DFT results

Si7C6Ge (R3m) by r2SCAN+rVV10 => DOS near E_F (about ±0.4 eV) 0.117 states/eV per atom
MoNb5C3N3 (P3m1) by MS2 => DOS near E_F (about ±0.4 eV) 0.424 states/eV per atom
Zr3Ti4N7 (C2/m) by r2SCAN+SOC => DOS near E_F (about ±0.4 eV) 0.394 states/eV per atom
Ni4Pd3Ge4Si (I4mm), +2% equibiaxial strain in (001) by GGA-PBEsol => DOS near E_F (about ±0.4 eV) 0.433 states/eV per atom, energy difference ΔE with respect to the unstrained lattice 7.370 meV/atom, ⟨σ_∥⟩ (tension positive) 4.297 GPa